Q: What does r2SCAN+rVV10 give for RbK2AlAs2 (Ibam)?
A: The electron mass (along a) is 0.17 m_e, the electron mass (along c) is 0.22 m_e and the electron mass (along b) is 0.23 m_e.

Task: estimate the r2SCAN+rVV10 result for Ca4SbTe2I (I4/mmm).
Answer: electron mass (in the ab plane) 0.30 m_e and electron mass (along c) 0.59 m_e

Task: estimate the r2SCAN+U result for MnCrSbF6 (C2/c).
Answer: electron mass (along [10−1]) 7.7 m_e, electron mass (along b) 14 m_e and electron mass (at 28° from the normal to the bc plane) 27 m_e

Q: What does r²SCAN give for Rb3VO3S (P21/m)?
A: The electron mass (along b) is 4.0 m_e, the electron mass (at 19° from [10−1]) is 5.5 m_e and the electron mass (along [101]) is 8.4 m_e.

Q: What does r²SCAN give for PdAuF5 (C2/c)?
A: The electron mass (at 3° from the normal to the ab plane) is 0.69 m_e, the electron mass (at 3° from a) is 1.9 m_e and the electron mass (along b) is 6.4 m_e.

Q: What does r2SCAN+U+rVV10 give for CsMgNiCl6 (C2)?
A: The electron mass (along b) is 2.1 m_e.

Q: What does r2SCAN+rVV10 give for Sr2CaSbN (P4/mmm)?
A: The electron mass (in the ab plane) is 0.24 m_e and the electron mass (along c) is 0.21 m_e.

Q: What does r2SCAN+U give for Sr2YMn2AlO7 (Ima2)?
A: The electron mass (along c) is 0.51 m_e, the electron mass (along b) is 0.54 m_e and the electron mass (along a) is 0.85 m_e.

Q: What does r2SCAN+rVV10 give for C13H8Cl2O (C2/c)?
A: The electron mass (at 2° from c) is 3.0 m_e, the electron mass (along b) is 7.5 m_e and the electron mass (at 2° from the normal to the bc plane) is 22 m_e.

Q: What does r2SCAN+rVV10 give for C12H14N2O3S (P-1)?
A: The electron mass (at 20° from the normal to the bc plane) is 2.4 m_e and the electron mass (at 18° from b) is 3.9 m_e.

Q: What does r2SCAN+rVV10 give for NdBr2Cl (Cmcm)?
A: The electron mass (along b) is 1.1 m_e, the electron mass (along a) is 1.2 m_e and the electron mass (along c) is 1.5 m_e.

Task: estimate the r²SCAN result for AlNbO4 (P2/c).
Answer: electron mass (at 8° from the normal to the ab plane) 1.1 m_e, electron mass (along b) 2.4 m_e and electron mass (at 8° from a) 2.8 m_e

Task: estimate the r2SCAN+rVV10 result for CsLiReCl6 (P312).
Answer: electron mass (in the ab plane) 9.8 m_e and electron mass (along c) 28 m_e

Q: What does r²SCAN give for Cu3TaSe2S2 (Cmm2)?
A: The electron mass (along a) is 0.99 m_e, the electron mass (along b) is 1.2 m_e and the electron mass (along c) is 1.4 m_e.

Q: What does r2SCAN+U give for Rb2CoAuO4 (Amm2)?
A: The electron mass (along a) is 7.4 m_e, the electron mass (along c) is 9.3 m_e and the electron mass (along b) is 13 m_e.

Task: estimate the r2SCAN+rVV10 result for SnCl4·8H2O (C2/c).
Answer: electron mass (at 6° from c) 0.80 m_e, electron mass (along b) 1.2 m_e and electron mass (at 6° from the normal to the bc plane) 1.9 m_e

Q: What does r²SCAN give for KBeP3O9 (P212121)?
A: The electron mass (along a) is 0.55 m_e, the electron mass (along b) is 0.56 m_e and the electron mass (along c) is 0.58 m_e.

Q: What does r2SCAN+rVV10 give for Zn4MnTe5 (Cm)?
A: The electron mass (at 8° from a) is 0.80 m_e, the electron mass (along b) is 1.5 m_e and the electron mass (at 8° from the normal to the ab plane) is 3.6 m_e.

Task: estimate the r²SCAN result for K3NaOsO6 (R-3c).
Answer: electron mass (in the ab plane) 46 m_e and electron mass (along c) 1.4 m_e

Task: estimate the r²SCAN result for CsB7O10(OH)2 (C2/c).
Answer: electron mass (at 3° from a) 0.51 m_e, electron mass (along b) 0.52 m_e and electron mass (at 3° from the normal to the ab plane) 0.69 m_e

Q: What does r2SCAN+rVV10 give for K3Bi2CrSe6 (C2/m)?
A: The electron mass (at 2° from a) is 1.7 m_e, the electron mass (along b) is 2.2 m_e and the electron mass (at 2° from the normal to the ab plane) is 19 m_e.

Task: estimate the r2SCAN+rVV10 result for CsRb2SbSe4 (I-4).
Answer: electron mass (in the ab plane) 1.1 m_e and electron mass (along c) 1.2 m_e

Q: What does r2SCAN+rVV10 give for C10H6N2O4S (P-1)?
A: The electron mass (at 12° from a) is 1.3 m_e, the electron mass (at 8° from b) is 5.0 m_e and the electron mass (normal to the ab plane) is 29 m_e.

Task: estimate the r2SCAN+U+rVV10 result for MnZrBr6 (P-31c).
Answer: electron mass (in the ab plane) 3.3 m_e and electron mass (along c) 24 m_e

Task: estimate the r2SCAN+rVV10 result for Bi2Se2S (Immm).
Answer: electron mass (along b) 0.039 m_e, electron mass (along a) 0.45 m_e and electron mass (along c) 1.6 m_e

Q: What does r2SCAN+rVV10 give for FrMgAuS2 (Cmme)?
A: The electron mass (along b) is 0.37 m_e, the electron mass (along c) is 0.49 m_e and the electron mass (along a) is 0.53 m_e.

Task: estimate the r2SCAN+rVV10 result for C22H42N4NiO6 (P-1).
Answer: electron mass (along [110]) 5.9 m_e

Q: What does r²SCAN give for Sr3CrN4 (Pnma)?
A: The electron mass (along a) is 1.3 m_e, the electron mass (along b) is 1.9 m_e and the electron mass (along c) is 2.0 m_e.

Task: estimate the r2SCAN+rVV10 result for Na2CeNpTe4 (P2/m).
Answer: electron mass (at 13° from the normal to the bc plane) 0.97 m_e, electron mass (at 13° from c) 1.3 m_e and electron mass (along b) 1.4 m_e

Task: estimate the r2SCAN+rVV10 result for CsLiTcBr6 (P312).
Answer: electron mass (in the ab plane) 6.1 m_e

Task: estimate the r2SCAN+rVV10 result for Cs2BaUSe4 (P2/m).
Answer: electron mass (at 5° from a) 1.9 m_e, electron mass (along b) 2.0 m_e and electron mass (at 5° from the normal to the ab plane) 34 m_e

Q: What does r2SCAN+rVV10 give for Rb2AgHg2Cl8 (C2/m)?
A: The electron mass (along b) is 1.6 m_e.